Computed values

## monoclinic ZrO2 (P21/c), O interstitial adjacent to Zr-site Si (O_i–Si_Zr), charge 0, atom: Zr with 8 O at 2.07 to 2.44 Å, 2.4 Å from the defect
PBEsol ΔSCF on r²SCAN geometries results
remark: such values missed their lab check, which had only other elements
Zr 3d core-level binding energy shift from the defect-free crystal: -0.04 eV

## ordered Hf0.5Zr0.5O2 (Pc), O-site C (C_O), polar orthorhombic phase, Hf and Zr in alternate (001) planes, charge -2, on the O site with 2 Hf at 2.12 to 2.24 Å and 2 Zr at 2.15 to 2.26 Å, atom: Zr with 1 C at 2.10 Å and 6 O at 2.11 to 2.32 Å, 2.1 Å from the defect
HSE06 ΔSCF on r²SCAN geometries results
remark: such values missed their lab check, which had only other elements
Zr 3d core-level binding energy shift from the defect-free crystal: -1.73 eV